According to r2SCAN+rVV10, a free-standing (110) film of 8 cation layers cut from monoclinic (P21/c) ZrO2 (with 1 HF taken up on each face per 39 Å² cell) (remark: not checked against measurements) has a tensile (+) or compressive (−) surface stress along the cell's 5.29 Å axis of -1.45 N/m, a surface stress ⊥ 5.29 Å cell edge (+ tensile, − compressive) of 0.56 N/m and a shear surface stress along the 5.29 Å cell edge (absolute value) of 0.09 N/m.